Within r2SCAN+rVV10, the reaction Si-O + HCl → Si-Cl + H-O of one molecule with one Si-O bond in low-density amorphous SiO2 (in the cleavage product of an individual 1.62 Å Si–O bond chosen for a low-lying transition state, target Si bearing 4 O, departing O shared by 2 Si, bridging angle 129°) (remark: the glass is a bond-switching model; the attacked bond doesn't fully break) is found to have a partial charge of the attacked silicon from Bader analysis of 3.22 e, a net atomic charge of the leaving O from Bader analysis of -1.52 e, a Bader charge of the chlorine from the molecule of -0.74 e and a Bader charge q(H) of the transferred atom of 0.67 e.

La_Zr–Nb_Zr in monoclinic ZrO2 (ground-state structure at each charge state q) was studied in HSE06 (remark: not checked against measurements), where its V_rel (q = 0) equals 10.0 Å3, its dE_f/dε for biaxial strain in the (001) plane, tension positive, q = 0 equals -146 meV/% and its ∂E_form/∂ε for [100] uniaxial loading with free lateral relaxation, tensile strain positive, charge 0 equals -52 meV/%.

Within HISS + one-dimensional multiphonon theory with HSE06 coupling, N_O–Ta_Hf in monoclinic HfO2 (O site, CN = 4 (Hf), d_avg = 2.20 Å, M = 0 μB (q = 0), 1 μB (q = -1)) (remark: from an extrapolated curve; near or past the s-wave limit, so it only shows fast capture; such values missed their lab check badly, and real capture can be far faster) is found to have a direct multiphonon electron capture cross-section at room temperature, charge state 0 of 5.4e-14 cm².

H2O2(ads) → OOH(ads) + H(ads) on Rh(111) at an O precoverage of 11.9 nm⁻² (slab cell with a surface area of 1.01 nm²) was studied in harmonic transition-state theory on optB88-vdW//rev-vdW-DF2 (remark: the same calculation in rev-vdW-DF2 missed its lab check on clean surfaces' barriers), where its decadic logarithm of the forward rate coefficient in s⁻¹ at 200 °C equals 1.8, its decadic logarithm of the forward rate coefficient in s⁻¹ at 300 °C equals 3.6, its decadic logarithm of the forward rate coefficient in s⁻¹ at 400 °C equals 5.0 and its log10 of the unblocked reaction probability per gas-surface encounter at 300 °C (no blocking by the layer) equals -6.3.

Within ωB97M-V//ωB97X-D3(BJ), gaseous MnCp(NH3) (name: ammine(cyclopentadienyl)manganese) (remark: not checked against measurements) is found to have an adiabatic electron affinity EA_ad (anion fragments into a weakly bound complex) of 0.37 eV.

Within HSE06, the Ru_Al defect in corundum (Al2O3) (charge 0, spin 1/2, about C3 symmetry, nucleus: Al with 6 O at 1.85 to 1.97 Å, 2.81 Å from the atom with the most spin, mean of 3 alike) (remark: the isotropic part lacks core polarization) is found to have a principal ²⁷Al hyperfine coupling of smallest magnitude of 4.10 MHz, an aluminum-27 A-tensor principal value ranked second by magnitude of 4.21 MHz and a largest-magnitude principal value of the ²⁷Al hyperfine tensor of 6.54 MHz.

Within transition-state theory on rev-vdW-DF2//r2SCAN+rVV10, the ligand transfer Cl* + CF3COOH → CF3COO* + HCl, which hands CF3COO to a top Mg atom (originally bonded to 5 Cl) on (10-14) surface of MgCl2 (1.56 nm² slab cell) (remark: r2SCAN+rVV10 missed its lab check on barriers; a lower path may exist; the products lie above the transition state) is found to have a log10 of the rate of passing over the activation barrier in s⁻¹ per available site, gas reactant at 1 Torr, 150 °C of 3.8, a log10 of the rate of passing over the activation barrier in s⁻¹ per available site, gas reactant at 1 Torr, 250 °C of 3.0, a log10 of the rate of passing over the activation barrier in s⁻¹ per available site, gas reactant at 1 Torr, 350 °C of 2.5, a log10 of the rate coefficient in s⁻¹ for crossing the activation barrier from the adsorbed state, 150 °C of 6.3, a log10 of the rate coefficient in s⁻¹ for crossing the activation barrier from the adsorbed state, 250 °C of 7.5 and a log10 of the rate coefficient in s⁻¹ for crossing the activation barrier from the adsorbed state, 350 °C of 8.3.

An O atom (bonded to 2 In and 1 Ga; 2.73 Å from the defect) at an O vacancy (charge +2; the missing O was bonded to 3 In and 1 Ga; nearest metals In at 2.2 Å, In at 2.3 Å, In at 2.5 Å, Ga at 2.6 Å and Ga at 3.1 Å) in amorphous indium gallium zinc oxide with an atomic ratio of In:Ga:Zn = 2:1:3 was studied in HSE06 on r2SCAN geometries (remark: such values missed their lab check; a learned potential made the glass), where its oxygen-17 quadrupolar coupling C_Q equals 5.11 MHz.

Within PBEsol on r2SCAN geometries, vacancy-assisted Pt migration in TiSi in Pnma (on the Ti site, paired with a V_Ti, axes b < c < a) (remark: the same calculation in r2SCAN missed its lab check) is found to have an activation energy of diffusion at a fixed vacancy concentration of 2.78 eV.

An O atom (bonded to 1 Ga and 2 Zn; 3.98 Å from the defect) at interstitial H (charge -1; as a hydroxyl; nearest metals In at 2.5 Å, Zn at 2.7 Å, Zn at 2.7 Å, In at 3.6 Å and Ga at 3.6 Å) in a-InGaZnO4 (low density, 4.75 g/cc) was studied in r2SCAN (remark: such values missed their lab check; a learned potential made the glass; metals trap two of the electrons, and in HSE06 such forms are almost never as stable as charge +1), where its oxygen-17 quadrupolar coupling C_Q equals 4.56 MHz and its asymmetry parameter η of the electric field gradient tensor equals 0.61.

Within optB86b-vdW on r2SCAN geometries, vacancy-assisted Hf migration in RuSi in Pm-3m (replacing ruthenium, with a ruthenium-site vacancy as its partner) (remark: not checked against measurements; may not be converged with the cell's size) is found to have an Eb(solute–vacancy), with Eb > 0 for attraction of 0.28 eV.

Within LC-ωPBE-D3(BJ)/SMD//B3LYP-D4, the aqueous WO2(OH)-OWO2OH + OH⁻ reaction (W–O cleavage, WO3 cluster model) (hydrolysis reaction, 3 additional explicit waters, etchant concentration 1 mol/L) (remark: this method missed its lab check; the vibrations don't confirm a saddle; includes the metal's uptake of water; the metal may hold too few waters; forms with a further bridge, which can be much lower, were left out) is found to have a transition-state Gibbs energy with respect to the separated reactants (W–O scission, 25 °C) of -78.0 kJ mol⁻¹.

The Au_Mg defect in ordered Mg0.75Cd0.25Te in P-43m (chemically ordered alloy) was studied in HSE06, where its highest stable charge state equals 1 e and its lowest stable charge state equals -1 e.

Within HSE06, an In atom (bonded to 5 O at 2.04 to 2.32 Å; 3.1 Å from the defect's centre; 0.5 Å into the amorphous InGaZn4O7 from the interface) at an O vacancy (charge +2; 2.0 Å into the amorphous InGaZn4O7 from the interface) in a stack of non-crystalline HfO2 layer over a non-crystalline InGaZn4O7 underlayer (remark: one small model of the interface; includes a wider rearrangement of the stack; atoms move off their sites) is found to have a net charge on In from ground-state IAO population analysis of 1.14 e.

The Mn-Mn pair (Mn on Ru's site) in Ru in P63/mmc (96-site supercell, 5.05 Å apart, on lattice sites 5.06 Å apart, sharing 1 host neighbour, antiparallel moments) was studied in r2SCAN, where its relaxation volume difference ΔΩ_rel (pair minus sum of isolated defects) equals 0.0 Å3, its maximum displacement d_max of the host atoms equals 0.01 Å, its q_Bader(Mn) equals 0.69 e, its shortest Mn-Ru interatomic distance equals 2.64 Å and its off-centre shift of manganese relative to its lattice site equals 0.00 Å.

Within r2SCAN+rVV10 on rev-vdW-DF2 geometries, an ordered monolayer of the thiol C4H10S (R-SH → RS* + ½ H2, R = butyl) on bare NiAl(110) (3.46 molecules per nm², 2 per cell) (remark: not checked against measurements) is found to have a reaction energy per molecule relative to the uncoated surface and gas-phase molecules (negative = favorable) of -1.49 eV and a work function of the unfunctionalized surface of 4.86 eV.